Simulation summary

Crystal	System	Theory	Remark	0 K thermochemical limit for the reaction [eV]
gas-phase dissociative ionization e⁻ + HfCl2(NMe2)2 → HfCl2(NMe2)⁺ + NMe2 + 2 e⁻	-	PBE0-D3(BJ)//ωB97X-D3(BJ)	not checked against measurements	10.81
the gas-phase dissociative ionization e⁻ + SiH2(NH2) → SiH(NH2)⁺ + H + 2 e⁻	-	ωB97M-V//ωB97X-D3(BJ)	not checked against measurements	10.53
the gas-phase dissociative ionization e⁻ + CF2=CH → CF2C⁺ + H + 2 e⁻	parent molecule: 2,2-difluorovinyl radical	ωB97M-V//ωB97X-D3(BJ)	not checked against measurements	14.98
SiH₂Cl + Br⁺ + 2e⁻ channel in the electron ionization of gas-phase SiH₂ClBr	-	CCSD(T)//ωB97X-D3(BJ)	not checked against measurements	15.63
gas-phase dissociative ionization e⁻ + ZnMe(CH2tBu) → Zn(CH2tBu)⁺ + CH3 + 2 e⁻	-	r2SCAN-D4//ωB97X-D3(BJ)	not checked against measurements	9.68
gas-phase dissociative electron attachment e⁻ + Si(iPr)Cl3 → SiCl3 + iPr⁻	-	PBE0-D3(BJ)//ωB97X-D3(BJ)	not checked against measurements	3.94
gas-phase dissociative ionization e⁻ + BuPO3H2 → CH3CHCH2CH2P(O)(OH)2⁺ (rearranged) + H + 2 e⁻	parent molecule: butylphosphonic acid	CCSD(T)//ωB97X-D3(BJ)	not checked against measurements	9.82
gas-phase dissociative ionization e⁻ + As(vinyl) → As⁺ + C2H3 + 2 e⁻	-	r2SCAN-D4//ωB97X-D3(BJ)	not checked against measurements; an atom's spin-orbit lowering may be too small	12.83
the gas-phase dissociative ionization e⁻ + SnCl3(NHtBu) → SnCl2(NHtBu) + Cl⁺ + 2 e⁻	-	ωB97M-V//ωB97X-D3(BJ)	not checked against measurements	16.60
polar dissociation of an isolated IrO(OH)₂ molecule to IrO(OH)⁺ and OH⁻ by electron impact	-	PBE0-D3(BJ)//ωB97X-D3(BJ)	not checked against measurements	11.13
process e⁻ + CoO(OH) → CoO + OH⁻ (dissociative attachment, gas phase)	-	CCSD(T)//ωB97X-D3(BJ)	not checked against measurements; some of this molecule's thresholds have a large triples correction	2.19
the gas-phase dissociative ionization e⁻ + SiFI3 → SiFI2⁺ + I + 2 e⁻	-	B2GP-PLYP-D3(BJ)//ωB97X-D3(BJ)	not checked against measurements	10.48